tetragonal Cd2SnGeAs4 (I-4) by r2SCAN+rVV10 => mean Bader basin volume (Cd) 23.2 Å³, mean Bader basin volume (Sn) 25.0 Å³, mean Bader basin volume (Ge) 19.5 Å³, mean Bader basin volume (As) 30.1 Å³
Ba2Co12Si7 (P-6) by r2SCAN meta-GGA => mean Bader basin volume (Ba) 20.7 Å³, mean Bader basin volume (Co) 12.6 Å³, mean Bader basin volume (Si) 13.0 Å³
orthorhombic Ba2AuPaS5 (Cmc21) by r2SCAN+rVV10 => mean Bader basin volume (Ba) 26.0 Å³, mean Bader basin volume (Au) 24.1 Å³, mean Bader basin volume (Pa) 18.9 Å³, mean Bader basin volume (S) 27.8 Å³
monoclinic C13H10ClNO (P21) by r2SCAN+rVV10 => mean Bader basin volume (C) 10.9 Å³, mean Bader basin volume (H) 6.3 Å³, mean Bader basin volume (O) 16.9 Å³, mean Bader basin volume (N) 14.1 Å³, mean Bader basin volume (Cl) 31.6 Å³
Ca2Pt4Ge3Bi (P-4m2) by r2SCAN meta-GGA => mean Bader basin volume (Ca) 14.0 Å³, mean Bader basin volume (Pt) 25.1 Å³, mean Bader basin volume (Ge) 16.9 Å³, mean Bader basin volume (Bi) 23.3 Å³
hexagonal Y8Co (P-62m) by r2SCAN meta-GGA => mean Bader basin volume (Y) 29.8 Å³, mean Bader basin volume (Co) 32.7 Å³
Ti2NbPt (P42/mmc) by r2SCAN meta-GGA => mean Bader basin volume (Ti) 11.7 Å³, mean Bader basin volume (Nb) 16.0 Å³, mean Bader basin volume (Pt) 26.2 Å³
La2Zn2Al (Cmmm) by r2SCAN meta-GGA => mean Bader basin volume (La) 24.6 Å³, mean Bader basin volume (Zn) 22.7 Å³, mean Bader basin volume (Al) 27.7 Å³